Calculated properties

Task: estimate the PET-MAD, harmonic, on a structure that the potential relaxed and DFT didn't result for SrRu2Si (Cmcm).
Answer: frequency of the softest zone-centre optic mode with a machine-learning interatomic potential (negative when imaginary) 101 cm-1, highest zone-centre mode wavenumber from an ML force field neglecting LO/TO splitting 321 cm-1, lowest cell-doubling zone-boundary phonon frequency (MLIP, imaginary modes shown as negative) 29 cm-1, imaginary soft-mode frequency from an ML potential (most negative value, 0 if none) 0 cm-1, highest phonon wavenumber calculated with a machine-learning force field 332 cm-1 and average phonon frequency from a machine-learning interatomic potential 184 cm-1

Q: What does PET-MAD, harmonic, on a structure that the potential relaxed and DFT didn't give for Ag5S3 (Cmcm)?
A: The frequency of the softest zone-centre optic mode with a machine-learning interatomic potential (negative when imaginary) is 5 cm-1, the highest zone-centre mode wavenumber from an ML force field neglecting LO/TO splitting is 467 cm-1, the lowest cell-doubling zone-boundary phonon frequency (MLIP, imaginary modes shown as negative) is -29 cm-1, the imaginary soft-mode frequency from an ML potential (most negative value, 0 if none) is -29 cm-1 and the highest phonon wavenumber calculated with a machine-learning force field is 467 cm-1.

Q: What does PET-MAD, harmonic, on a structure that the potential relaxed and DFT didn't give for ScMg2Si2 (P21/c)?
A: The frequency of the softest zone-centre optic mode with a machine-learning interatomic potential (negative when imaginary) is 19 cm-1, the highest zone-centre mode wavenumber from an ML force field neglecting LO/TO splitting is 389 cm-1, the lowest cell-doubling zone-boundary phonon frequency (MLIP, imaginary modes shown as negative) is 12 cm-1, the imaginary soft-mode frequency from an ML potential (most negative value, 0 if none) is 0 cm-1, the highest phonon wavenumber calculated with a machine-learning force field is 399 cm-1 and the average phonon frequency from a machine-learning interatomic potential is 240 cm-1.

Q: What does PET-OMat, harmonic, on a structure that the potential relaxed and DFT didn't give for Ca2RuO5 (C2)?
A: The frequency of the softest zone-centre optic mode with a machine-learning interatomic potential (negative when imaginary) is 77 cm-1, the highest zone-centre mode wavenumber from an ML force field neglecting LO/TO splitting is 687 cm-1, the lowest cell-doubling zone-boundary phonon frequency (MLIP, imaginary modes shown as negative) is 13 cm-1, the imaginary soft-mode frequency from an ML potential (most negative value, 0 if none) is 0 cm-1, the highest phonon wavenumber calculated with a machine-learning force field is 709 cm-1 and the average phonon frequency from a machine-learning interatomic potential is 304 cm-1.

Q: What does PET-OMat, harmonic, on a structure that the potential relaxed and DFT didn't give for Ag4RuO5 (P-1)?
A: The frequency of the softest zone-centre optic mode with a machine-learning interatomic potential (negative when imaginary) is 40 cm-1, the highest zone-centre mode wavenumber from an ML force field neglecting LO/TO splitting is 636 cm-1, the lowest cell-doubling zone-boundary phonon frequency (MLIP, imaginary modes shown as negative) is 21 cm-1, the imaginary soft-mode frequency from an ML potential (most negative value, 0 if none) is 0 cm-1, the highest phonon wavenumber calculated with a machine-learning force field is 641 cm-1 and the average phonon frequency from a machine-learning interatomic potential is 248 cm-1.

Q: What does PET-OMat, harmonic, on a structure that the potential relaxed and DFT didn't give for Sr2ZnCoO4 (P3121)?
A: The frequency of the softest zone-centre optic mode with a machine-learning interatomic potential (negative when imaginary) is 35 cm-1, the highest zone-centre mode wavenumber from an ML force field neglecting LO/TO splitting is 591 cm-1, the lowest cell-doubling zone-boundary phonon frequency (MLIP, imaginary modes shown as negative) is 21 cm-1, the imaginary soft-mode frequency from an ML potential (most negative value, 0 if none) is 0 cm-1, the highest phonon wavenumber calculated with a machine-learning force field is 598 cm-1 and the average phonon frequency from a machine-learning interatomic potential is 249 cm-1.

Task: estimate the PET-MAD, harmonic, on a structure that the potential relaxed and DFT didn't result for LaAu3C3 (P3m1).
Answer: frequency of the softest zone-centre optic mode with a machine-learning interatomic potential (negative when imaginary) -9 cm-1, highest zone-centre mode wavenumber from an ML force field neglecting LO/TO splitting 1605 cm-1, lowest cell-doubling zone-boundary phonon frequency (MLIP, imaginary modes shown as negative) -26 cm-1, imaginary soft-mode frequency from an ML potential (most negative value, 0 if none) -26 cm-1 and highest phonon wavenumber calculated with a machine-learning force field 1648 cm-1

Q: What does a learned potential, harmonic, on a structure that the potential relaxed and DFT didn't give for Tl2Sb2TeS3 (P-1)?
A: The frequency of the softest zone-centre optic mode with a machine-learning interatomic potential (negative when imaginary) is 10 cm-1, the highest zone-centre mode wavenumber from an ML force field neglecting LO/TO splitting is 367 cm-1, the lowest cell-doubling zone-boundary phonon frequency (MLIP, imaginary modes shown as negative) is 8 cm-1, the imaginary soft-mode frequency from an ML potential (most negative value, 0 if none) is 0 cm-1, the highest phonon wavenumber calculated with a machine-learning force field is 373 cm-1 and the average phonon frequency from a machine-learning interatomic potential is 122 cm-1.